## Ba3Au4Sn4 [Immm], (101) surface plane
r2SCAN results
surface energy per unit area: 0.7 J m-2

## beta-Sn [I41/amd], (100) surface
r2SCAN results
surface energy per unit area: 0.5 J m-2
experiment: Sn (I41/amd): mean surface energy = 0.68 J/m² (polycrystal)

## chalcopyrite-type zinc tin antimonide, (103) surface plane
r2SCAN+rVV10 results
surface energy per unit area: 0.7 J m-2

## CaAg10Al2 [Fmmm], (011) surface plane
r2SCAN results
surface energy per unit area: 0.9 J m-2

## chalcopyrite BeSnAs2 [I-42d], (114) surface
r2SCAN results
remark: may be polar
surface energy per unit area: 0.9 J m-2

## Mo5Mn [P4/mmm], (203) surface plane
r2SCAN results
surface energy per unit area: 3.0 J m-2

## La3Cu4As4O2 [I4/mmm], (103) surface plane
r2SCAN results
surface energy per unit area: 0.9 J m-2

## Sc2O [P-3m1], (10-11) surface plane
r2SCAN results
surface energy per unit area: 1.4 J m-2

## MgAl2SiN4 [I-42m], (110) surface
r2SCAN+rVV10 results
surface energy per unit area: 2.6 J m-2

## In2SnTe [I-42d], (211) surface
r2SCAN+rVV10 results
surface energy per unit area: 0.5 J m-2

## Cu2HgSiSe2S2 [C2], (100) surface plane
r2SCAN results
surface energy per unit area: 0.3 J m-2

## NdMgGa [P-62m], (11-20) surface plane
r2SCAN results
surface energy per unit area: 1.1 J m-2

## Zr3Ni3Sb4 [I-43d], (310) surface plane, spin-restricted
r2SCAN results
surface energy per unit area: 1.4 J m-2

## ZrW2O8 (zirconium tungstate) [P213], (111) surface plane
r2SCAN results
surface energy per unit area: 0.6 J m-2

## Ti4TaOs [C2/m], (010) surface
r2SCAN results
surface energy per unit area: 2.2 J m-2

## Cu2ZnGeTe4 [I-4], (101) surface plane
r2SCAN+rVV10 results
surface energy per unit area: 0.6 J m-2